First-principles data

[r2SCAN ΔSCF on r2SCAN+rVV10 geometries] adsorbate-free Ru(0001), surface Ru atom (bonded to H and 9 Ru; level with the adsorbate-free surface's top heavy atom; one of 2 alike) beside reacted (benzene)(1,3-cyclohexadiene)ruthenium (split into C12H13Ru (on Ru) and H (on Ru)), coverage 0.99 per nm² (remark: its lab check passed, but had no case like this; other products may be lower): core-level Ru 3d5/2 binding energy (from the Fermi level, calibrated to one measured line) = 279.64 eV, core-level Ru 3d5/2 binding-energy shift (relative to the substrate's own line) = -0.35 eV, initial-state part of the Ru 3d5/2 shift (relative to the substrate's own line) = -0.27 eV, final-state (screening) part of the Ru 3d5/2 shift (relative to the substrate's own line) = -0.08 eV